Computed values

trigonal V$_{2}$SnS$_{5}$Te (P3m1), +1% biaxial strain in the (0001) plane / HSE06+D3(BJ) / average DOS within approximately ±0.2 eV of the Fermi level: 0.062 states/eV per atom / spin polarisation of the electronic states near the Fermi level: 78.34 % / largest local magnetic moment (spin contribution): 1.392 μ_B
Ta3CrAl2C2 (P3m1), +3% biaxial strain in the (0001) plane / HSE06 / average DOS within approximately ±0.2 eV of the Fermi level: 0.279 states/eV per atom / E$_{strain}$: 25.75 meV atom⁻¹ / mean biaxial stress (tension positive): 8.707 GPa
Fe2CoPd (I4/mmm) / vdW-DF2 / average DOS within approximately ±0.2 eV of the Fermi level: 1.070 states/eV per atom / avg. Fermi velocity v$_{F}$: 2.844 10⁵ m/s / spin polarisation of the electronic states near the Fermi level: -71.87 % / largest local magnetic moment (spin contribution): 2.767 μ_B
tetragonal NiPd$_{4}$Ru$_{4}$ (I4/mmm), on the lattice of Fe4Pd4Ni / r²SCAN / average DOS within approximately ±0.2 eV of the Fermi level: 1.294 states/eV per atom
tetragonal Fe$_{3}$Al (triiron aluminide) (I4/mmm), spins ferromagnetic / r²SCAN / average DOS within approximately ±0.2 eV of the Fermi level: 0.766 states/eV per atom / spin polarisation of the electronic states near the Fermi level: -50.15 % / largest local magnetic moment (spin contribution): 2.553 μ_B [observed: Fe3Al (bcc, CsCl superlattice): ordered moment = 1.46 μB (for Fe, Fe I site)]
C15 Cr$_{2}$Nb (Fd-3m), at 3 GPa / mBEEF / average DOS within approximately ±0.2 eV of the Fermi level: 1.070 states/eV per atom
hexagonal Ti$_{5}$Ge (P-62m) / HSE06 / average DOS within approximately ±0.2 eV of the Fermi level: 0.750 states/eV per atom
tetragonal Pt$_{2}$YP$_{2}$ (P4/nmm) / r²SCAN / average DOS within approximately ±0.2 eV of the Fermi level: 0.219 states/eV per atom